{"compound": "Mg2Hg2SSe3", "space_group": "P3m1", "method": "DFT-r2SCAN", "single-crystal elastic constant C13 [GPa]": 36.59, "single-crystal elastic constant C33 [GPa]": 83.60, "single-crystal elastic constant C44 [GPa]": 13.21, "Hill-averaged Poisson ratio": 0.364, "polycrystalline longitudinal elastic wave velocity vl [km s⁻¹]": 3.625, "aggregate shear-wave velocity VS [km s⁻¹]": 1.677}
{"compound": "Fe5Pt4Ni", "space_group": "P4/mmm", "method": "DFT-PBEsol", "single-crystal elastic constant C13 [GPa]": 163.3, "single-crystal elastic constant C33 [GPa]": 331.0, "single-crystal elastic constant C44 [GPa]": 128.2, "maximum site-projected spin moment [μ_B]": 2.878, "Hill-averaged Poisson ratio": 0.293, "polycrystalline longitudinal elastic wave velocity vl [km s⁻¹]": 5.112}
{"compound": "tetragonal Rb2CaMgSb2", "space_group": "P-4m2", "method": "optB88-vdW", "single-crystal elastic constant C13 [GPa]": 13.60, "single-crystal elastic constant C33 [GPa]": 33.99, "single-crystal elastic constant C44 [GPa]": 6.18, "Hill-averaged Poisson ratio": 0.290, "polycrystalline longitudinal elastic wave velocity vl [km s⁻¹]": 3.184, "aggregate shear-wave velocity VS [km s⁻¹]": 1.732}
{"compound": "rhombohedral CdAlPTe", "space_group": "R3m", "method": "DFT-r2SCAN", "single-crystal elastic constant C13 [GPa]": 35.84, "single-crystal elastic constant C33 [GPa]": 128.2, "single-crystal elastic constant C44 [GPa]": 22.53, "Hill-averaged Poisson ratio": 0.298, "polycrystalline longitudinal elastic wave velocity vl [km s⁻¹]": 4.567, "aggregate shear-wave velocity VS [km s⁻¹]": 2.451}
{"compound": "rhombohedral ScInO3", "space_group": "R-3", "method": "DFT-PBEsol", "single-crystal elastic constant C13 [GPa]": 77.13, "single-crystal elastic constant C33 [GPa]": 189.3, "single-crystal elastic constant C44 [GPa]": 47.29, "Hill-averaged Poisson ratio": 0.306, "polycrystalline longitudinal elastic wave velocity vl [km s⁻¹]": 6.487, "aggregate shear-wave velocity VS [km s⁻¹]": 3.432}
{"compound": "tetragonal Ti2Nb3Co5", "space_group": "P4/mmm", "system": "on the lattice of Ti2Nb3Ru5", "method": "DFT-r2SCAN", "single-crystal elastic constant C13 [GPa]": 94.13, "single-crystal elastic constant C33 [GPa]": 194.5, "single-crystal elastic constant C44 [GPa]": 75.59, "maximum site-projected spin moment [μ_B]": 1.752, "Hill-averaged Poisson ratio": 0.279, "polycrystalline longitudinal elastic wave velocity vl [km s⁻¹]": 5.450}
{"compound": "trigonal Ca3SeTe2", "space_group": "P-3m1", "method": "DFT (LDA)", "single-crystal elastic constant C13 [GPa]": 32.05, "single-crystal elastic constant C33 [GPa]": 80.57, "single-crystal elastic constant C44 [GPa]": 39.90, "Hill-averaged Poisson ratio": 0.229, "polycrystalline longitudinal elastic wave velocity vl [km s⁻¹]": 4.513, "aggregate shear-wave velocity VS [km s⁻¹]": 2.675}
{"compound": "rhombohedral CdAlPS", "space_group": "R3m", "method": "DFT-PBEsol", "single-crystal elastic constant C13 [GPa]": 47.34, "single-crystal elastic constant C33 [GPa]": 140.5, "single-crystal elastic constant C44 [GPa]": 26.28, "Hill-averaged Poisson ratio": 0.318, "polycrystalline longitudinal elastic wave velocity vl [km s⁻¹]": 5.510, "aggregate shear-wave velocity VS [km s⁻¹]": 2.846}
{"compound": "hexagonal Bi2CN2O2", "space_group": "P63/mmc", "method": "DFT-PBEsol", "single-crystal elastic constant C13 [GPa]": 87.72, "single-crystal elastic constant C33 [GPa]": 177.4, "single-crystal elastic constant C44 [GPa]": 16.96, "Hill-averaged Poisson ratio": 0.387, "polycrystalline longitudinal elastic wave velocity vl [km s⁻¹]": 4.322, "aggregate shear-wave velocity VS [km s⁻¹]": 1.854}
{"compound": "PbSrSTe", "space_group": "R3m", "method": "DFT-r2SCAN", "single-crystal elastic constant C13 [GPa]": 31.79, "single-crystal elastic constant C33 [GPa]": 65.61, "single-crystal elastic constant C44 [GPa]": 33.79, "Hill-averaged Poisson ratio": 0.264, "polycrystalline longitudinal elastic wave velocity vl [km s⁻¹]": 3.574, "aggregate shear-wave velocity VS [km s⁻¹]": 2.023}
{"compound": "tetragonal Fe3Ni4Si", "space_group": "I4/mmm", "method": "DFT-r2SCAN", "single-crystal elastic constant C13 [GPa]": 166.2, "single-crystal elastic constant C33 [GPa]": 299.9, "single-crystal elastic constant C44 [GPa]": 105.7, "maximum site-projected spin moment [μ_B]": 3.006, "Hill-averaged Poisson ratio": 0.308, "polycrystalline longitudinal elastic wave velocity vl [km s⁻¹]": 5.834}
{"compound": "tetragonal Fe4Ir2GaSn", "space_group": "P-4m2", "system": "on the lattice of Fe4Ir2GaGe", "method": "DFT-r2SCAN", "single-crystal elastic constant C13 [GPa]": 245.1, "single-crystal elastic constant C33 [GPa]": 276.0, "single-crystal elastic constant C44 [GPa]": 146.2, "maximum site-projected spin moment [μ_B]": 3.035, "Hill-averaged Poisson ratio": 0.390, "polycrystalline longitudinal elastic wave velocity vl [km s⁻¹]": 5.078}
{"compound": "tetragonal Li", "space_group": "I4/mmm", "method": "rev-vdW-DF2", "single-crystal elastic constant C13 [GPa]": 12.55, "single-crystal elastic constant C33 [GPa]": 16.51, "single-crystal elastic constant C44 [GPa]": 11.72, "Hill-averaged Poisson ratio": 0.315, "polycrystalline longitudinal elastic wave velocity vl [km s⁻¹]": 6.160, "aggregate shear-wave velocity VS [km s⁻¹]": 3.200, "measured": "Li (Im-3m): longitudinal speed of sound = 6030 m/s, or 6.03 km/s, transverse speed of sound = 2820 m/s (at 12 MHz); Li (bcc, Im-3m): Poisson's ratio = 0.362 (298 K, annealed)"}
{"compound": "TaS2", "space_group": "R3m", "system": "at 6 GPa", "method": "BEEF-vdW", "single-crystal elastic constant C13 [GPa]": 27.42, "single-crystal elastic constant C33 [GPa]": 110.7, "single-crystal elastic constant C44 [GPa]": 23.55, "Hill-averaged Poisson ratio": 0.274}
{"compound": "tetragonal InZrN2", "space_group": "P4/mmm", "method": "DFT-PBEsol", "single-crystal elastic constant C13 [GPa]": 129.8, "single-crystal elastic constant C33 [GPa]": 307.9, "single-crystal elastic constant C44 [GPa]": 44.32, "Hill-averaged Poisson ratio": 0.326, "polycrystalline longitudinal elastic wave velocity vl [km s⁻¹]": 6.254, "aggregate shear-wave velocity VS [km s⁻¹]": 3.179}
{"compound": "tetragonal LiSr2AgO4", "space_group": "P4/mmm", "method": "vdW-DF2", "single-crystal elastic constant C13 [GPa]": 26.90, "single-crystal elastic constant C33 [GPa]": 151.3, "single-crystal elastic constant C44 [GPa]": 31.18, "Hill-averaged Poisson ratio": 0.297, "polycrystalline longitudinal elastic wave velocity vl [km s⁻¹]": 5.223, "aggregate shear-wave velocity VS [km s⁻¹]": 2.809}